Computed values

Compound & Case & Functional & Remark & Fermi-referenced C 1s XPS binding energy calibrated to a single measured peak [eV] \\
\hline
(2×2)-O_hcp/Ru(0001) at θ_O = 0.25 & C atom (bonded to N and 2 C; 2.8 Å above the adsorbate-free surface's top heavy atom) of intact adsorbed benzotriazole, adsorbed at a surface density of 0.99 × 10¹⁴ per cm² & r²SCAN ΔSCF on r²SCAN+rVV10 geometries & its lab check passed, but had no case like this & 285.74 \\